Compound  Symmetry  Functional  Frequency of the lowest-lying optic mode at the zone centre [1/cm]  Highest Γ-point phonon frequency without LO–TO splitting [1/cm]
N9 Na1 Sc5 Ti2 V1  P3m1  r2SCAN meta-GGA  65  693
B3 Mn1 Re3 Tc3  P63mc  r2SCAN meta-GGA  118  676
cubic perovskite BaMoO3  -  r2SCAN meta-GGA  143  515